Computed values

When monoclinic ordered Ga$_{0.75}$Al$_{0.25}$N in Pm, No. 6 is calculated with PW91 (remark: doubtful: it includes the strain energy of another functional's geometry), the formation energy is -0.74 eV atom⁻¹.

When monoclinic Cu$_{6}$Zn in C2/m, No. 12 is calculated with DFT (PBEsol), the unit-cell edge length a is 11.09 Å, the unit cell dimension b is 2.551 Å, the c lattice constant is 6.242 Å, the crystallographic density D$_{x}$ is 9.052 g cm⁻³, the mean NN distance is 2.533 Å and the conventional unit cell angle β is 111.8 deg.